crystal	symmetry	case	theory	result
Mo1 Rh1	#65	-	vdW-DF-cx	density of states within about 0.2 eV of the Fermi level 0.929 states/eV per atom; mean Fermi velocity 3.477 10⁵ m/s
Nb1 Rh1 Ta1 Ti1	#216	-	GGA-PBEsol	density of states within about 0.2 eV of the Fermi level 0.889 states/eV per atom; shear modulus (Hill average) 80.15 GPa; Young's modulus (Hill average) 212.7 GPa; elastic constant C11 345.8 GPa; elastic constant C12 133.8 GPa; elastic constant C44 66.39 GPa
Mo1 S5 Te1 V2	#156	at the lattice parameters of W2MoS5Te	rVV10	density of states within about 0.2 eV of the Fermi level 0.390 states/eV per atom; spin polarisation near the Fermi level -56.82 %; largest spin moment on one atom 0.757 μB
Ge1 Sn9	#160	biaxially strained by +3% in the (0001) plane, cell otherwise fixed	r²SCAN	density of states within about 0.2 eV of the Fermi level 0.070 states/eV per atom; energy relative to the unstrained cell 19.50 meV/atom; mean in-plane stress, positive in tension 2.837 GPa
Cu1 La1 Mg1 Zn1	#216	-	LDA	density of states within about 0.2 eV of the Fermi level 0.518 states/eV per atom; mean Fermi velocity 4.323 10⁵ m/s
Pt1 Ru1	#129	-	r²SCAN	density of states within about 0.2 eV of the Fermi level 0.827 states/eV per atom; mean Fermi velocity 5.607 10⁵ m/s; shear modulus (Hill average) 143.1 GPa; Young's modulus (Hill average) 370.1 GPa; elastic constant C11 588.3 GPa; elastic constant C12 117.6 GPa
Ag1 Cu1 Ge2 La1	#119	-	HSE	density of states within about 0.2 eV of the Fermi level 0.199 states/eV per atom
Ir2 Ti3 W1	#123	-	vdW-DF-cx	density of states within about 0.2 eV of the Fermi level 0.683 states/eV per atom
S2 Se2 Sn1 V1	#164	-1% biaxial strain parallel to (0001)	LDA	density of states within about 0.2 eV of the Fermi level 0.345 states/eV per atom; spin polarisation near the Fermi level 46.92 %; largest spin moment on one atom 1.012 μB
TiTa3Nb2C3	P3m1	-	AM05	density of states within about 0.2 eV of the Fermi level 0.539 states/eV per atom
Nb5 Ni1	#65	at 15 GPa	LDA	density of states within about 0.2 eV of the Fermi level 0.926 states/eV per atom
Ta2NbCN2	Pm	-	TM	density of states within about 0.2 eV of the Fermi level 0.224 states/eV per atom
RuGe2	Pnnm	on the lattice of PtGe2	optPBE-vdW	density of states within about 0.2 eV of the Fermi level 0.104 states/eV per atom
B2 Ir3 Sr1	#191	-	PBEsol+SOC	density of states within about 0.2 eV of the Fermi level 0.172 states/eV per atom
Al1 Ga2 N2 P1	#156	-1% biaxial strain parallel to (11-20)	GGA-PBEsol	density of states within about 0.2 eV of the Fermi level 0.093 states/eV per atom; Drude plasma energy (mean over directions) 2.182 eV; resistivity times mean free path, ρλ (mean over directions) 52.70 10⁻¹⁶ Ω m²; energy relative to the unstrained cell 2.506 meV/atom; mean in-plane stress, positive in tension -2.906 GPa
N5 W3 Zr2	#187	at the lattice parameters of Ti2W3N5	MS-PBEl	density of states within about 0.2 eV of the Fermi level 0.264 states/eV per atom
Ti4GaAlN2	P-6m2	-	OFR2	density of states within about 0.2 eV of the Fermi level 0.428 states/eV per atom
CaYSeS	R3m	+1.2% shear strain between [0001] and [1-100]	optPBE-vdW	density of states within about 0.2 eV of the Fermi level 0.373 states/eV per atom; mean Fermi velocity 5.867 10⁵ m/s; energy relative to the unstrained cell 0.619 meV/atom; shear stress 0.700 GPa
Cr1 Pb3 Se1 Te3	#160	-	r²SCAN	density of states within about 0.2 eV of the Fermi level 0.435 states/eV per atom; spin polarisation near the Fermi level 99.97 %; largest spin moment on one atom 3.995 μB
Mg1 Pt5	#65	+0.75% uniaxial deformation along [100]	r²SCAN	density of states within about 0.2 eV of the Fermi level 0.738 states/eV per atom
Na1 S2 Sn1	#166	-	HSE	density of states within about 0.2 eV of the Fermi level 0.474 states/eV per atom; mean Fermi velocity 3.857 10⁵ m/s
Ir2 Rh1 V1	#123	-	r²SCAN	density of states within about 0.2 eV of the Fermi level 0.479 states/eV per atom; mean Fermi velocity 5.305 10⁵ m/s
BaSrZnSi	R3m	-	GGA-PBEsol	density of states within about 0.2 eV of the Fermi level 0.538 states/eV per atom; mean Fermi velocity 2.601 10⁵ m/s; shear modulus (Hill average) 14.83 GPa; Young's modulus (Hill average) 37.25 GPa; elastic constant C11 75.40 GPa; elastic constant C12 11.98 GPa
In2Au3P5	R3m	-	HSE	density of states within about 0.2 eV of the Fermi level 0.443 states/eV per atom
Ba1 K1 O6 V2	#225	at the lattice parameters of KBaTa2O6	PBEsol+SOC	density of states within about 0.2 eV of the Fermi level 0.275 states/eV per atom; largest spin moment on one atom 0.000 μB
In1 La2 Si1	#38	-	HSE	density of states within about 0.2 eV of the Fermi level 0.803 states/eV per atom; mean Fermi velocity 2.794 10⁵ m/s
S3 Se3 V1 W2	#8	-	rev-vdW-DF2	density of states within about 0.2 eV of the Fermi level 0.387 states/eV per atom
LiZrCu4	F-43m	-	LDA	density of states within about 0.2 eV of the Fermi level 0.593 states/eV per atom
B4 Nb3	#71	-	HISS	density of states within about 0.2 eV of the Fermi level 0.236 states/eV per atom
TiRuRhGe	F-43m	on the lattice of MnRuRhGe	PBEsol+SOC	density of states within about 0.2 eV of the Fermi level 1.175 states/eV per atom
O1 Ti3	#167	-	r²SCAN	density of states within about 0.2 eV of the Fermi level 0.505 states/eV per atom
Ti2SnS2Se4	P3m1	-	r2SCAN+D3(BJ)	density of states within about 0.2 eV of the Fermi level 0.108 states/eV per atom